Computed values

We ran DSH+SOC on cubic Pb6HfO8 (lead hafnium oxide) [Fm-3m, #225] and found that its theoretical minimum direct energy gap is 0.682 eV.
When rhombohedral SrAg2PbCl6 (strontium silver lead chloride) [R-3, #148] (external pressure of 4.5 GPa) is calculated with GW (G0W0 from PBE), the theoretical minimum direct energy gap is 4.946 eV.
We ran r²SCAN on monoclinic AgH3NI [P21/m, #11] and found that its theoretical E_gap is 2.47 eV.
When orthorhombic Pr2Ag2ZnHgGa4 [C222, #21] is calculated with PBEsol, the volume is 19.9 Å³/atom.
When MgTlO6Cl [P312] is calculated with HSE06, the E_form is -0.22 eV/atom.
When tetragonal Al2SiTe [I-42d, #122] is calculated with rSCAN, the E_form is -0.22 eV/atom.
We ran r²SCAN on MgGa4 [I4/m] and found that its E_form is 0.01 eV/atom.
We ran HSE06 on rhombohedral Mo3AsP2 [R32, #155] (remark: doubtful: it includes the strain energy of another functional's geometry) and found that its mixing enthalpy with respect to P-6m2 MoP and P-6m2 MoAs is 19.97 meV per atom.
When chalcopyrite silver indium selenide is calculated with TASK, the theoretical minimum direct energy gap is 0.926 eV. In experiments on it, the band gap is 1.24 eV (chalcopyrite, direct).
When Cd2Sn2SSe2Te [Pmm2] is calculated with r2SCAN+SOC, the volume is 25.8 Å³/atom.
We ran MS2 on trigonal TiTa3Nb2C3 (titanium tantalum niobium carbide) [P3m1, #156] and found that its DOS within ~0.2 eV of EF is 0.484 states/eV per atom.
When orthorhombic CsRbLi4P2 (cesium rubidium lithium phosphide) [Pmm2, #25] is calculated with PET-MAD-S 1.6+D3(BJ) (machine-learned potential), the GH is 15.13 GPa, the Young's modulus (Voigt–Reuss–Hill average) is 37.11 GPa, the highest phonon frequency at q = 0 for the cell used in the calculation is 493.0 cm^-1, the νH is 0.226, the aggregate compressional wave velocity VP is 3.965 km/s and the transverse elastic wave velocity in the polycrystal is 2.358 km/s.
We ran r2SCAN+SOC on orthorhombic intermetallic SmIrPt [Imma, #74] (in the LaIrPt lattice) and found that its DOS within ~0.2 eV of EF is 1.305 states/eV per atom, its maximum local spin moment is 5.259 μB and its highest atom-resolved orbital moment mL in absolute value is 0.631 μB.
When rhombohedral ordered MgS0.2Te0.8 [R3m, #160] is calculated with MACE-MPA-0 (machine-learned potential), the volume is 32.0 Å³/atom.
We ran PBEsol+D3 on InGa3PAs3 [Amm2] (remark: doubtful: the gap is so narrow that the bands may be crossed or inverted) and found that its theoretical E_gap is 0.07 eV.
When Sr2CuS3 [Immm] is calculated with r²SCAN, the lowest zone-center optical phonon frequency (negative if imaginary) is 77.94 cm^-1.
When tetragonal intermetallic Mg4ScAg [P4/mmm, #123] is calculated with r²SCAN, the cell parameter a is 3.310 angstrom, the cell length c is 11.63 angstrom, the ρ_calc is 3.259 g/cm3 and the mean distance to the closest neighbouring atom is 2.988 angstrom.
We ran r²SCAN on tetragonal LaB2C2 [I4/mcm, #140] and found that its intrinsic resistivity at 300 K is 14.0 μΩ-cm.
We ran HSE12s on hexagonal Ta2P3 (tantalum phosphide) [P-6m2, #187] and found that its volume is 16.7 Å³/atom.
We ran r2SCAN+D3(BJ) on trigonal HfSnS2Te2 [P3m1, #156] and found that its E_form is -0.76 eV/atom.
We ran PBEsol on orthorhombic intermetallic Mo3Ru [Immm, #71] and found that its DOS within ~0.2 eV of EF is 0.940 states/eV per atom and its Fermi velocity averaged over the Fermi surface is 4.262 10⁵ m/s.
We ran PBEsol on Zn2Ga3AlO8 [R-3m] (-3% biaxial strain in the (0001) plane) and found that its εs is 9.9.
We ran MACE-MPA-0 (machine-learned potential) on MgTiAu2Si2 [P-6m2] and found that its volume is 16.9 Å³/atom.
We ran PBEsol on NaTlFe2S4 [C2] and found that its GH is 9.87 GPa, its Young's modulus (Voigt–Reuss–Hill average) is 26.61 GPa, its maximum local spin moment is 2.266 μB, its νH is 0.348, its aggregate compressional wave velocity VP is 3.031 km/s and its transverse elastic wave velocity in the polycrystal is 1.462 km/s.
When Hg5Se2Te3 [I-4m2] is calculated with PBEsol, the E_form is -0.16 eV/atom.
We ran LDA on MoNb [Fd-3m] (remark: doubtful) and found that its DOS within ~0.2 eV of EF is 0.657 states/eV per atom and its Fermi velocity averaged over the Fermi surface is 7.353 10⁵ m/s.
When rhombohedral InGa5BAs7 [R3m, #160] (uniaxial strain ∥ [0001]: +3%) is calculated with r²SCAN (remark: without LO-TO splitting), the highest-frequency Γ mode without LO–TO splitting is 597 cm^-1.
We ran r²SCAN on tetragonal intermetallic RuIr3 [I4/mmm, #139] and found that its in-plane ρ0 × λ (⊥ c) is 3.911 10⁻¹⁶ Ω m² and its product of resistivity and electron mean free path along the c direction is 4.198 10⁻¹⁶ Ω m².
We ran DD-RSH-CAM on orthorhombic CdBe3S3Se [Pmm2, #25] (uniaxial strain ∥ [100]: -1.5%) and found that its theoretical E_gap is 4.08 eV.
When monoclinic intermetallic CoPt2Ni [P2/m, #10] is calculated with EAM (force field) (remark: without LO-TO splitting), the highest-frequency Γ mode without LO–TO splitting is 254 cm^-1.
When hexagonal Zr2InN (zirconium indium nitride) [P63/mmc, #194] (uniaxial strain ∥ [0001]: +0.75%) is calculated with r²SCAN (remark: without LO-TO splitting), the highest-frequency Γ mode without LO–TO splitting is 505 cm^-1.
We ran vdW-DF-cx on hexagonal intermetallic W2Al [P63/mmc, #194] and found that its volume is 15.2 Å³/atom.